Computed values

Mg5PtAu4 (P4/mmm) | r²SCAN | modulus of elasticity in shear: 28.2 GPa | Young's modulus: 77.3 GPa | Poisson coefficient: 0.37 | crystallographic density Dx: 10.7 g/cm^3 | bulk modulus (K): 98.9 GPa | Ranganathan–Ostoja-Starzewski anisotropy index: 7.1
ordered Mg1.5Zn0.5Ag (P4/mmm) | r²SCAN | modulus of elasticity in shear: 29.6 GPa | Young's modulus: 77.2 GPa | Poisson coefficient: 0.31 | crystallographic density Dx: 5.51 g/cm^3 | bulk modulus (K): 66.3 GPa | Ranganathan–Ostoja-Starzewski anisotropy index: 4.0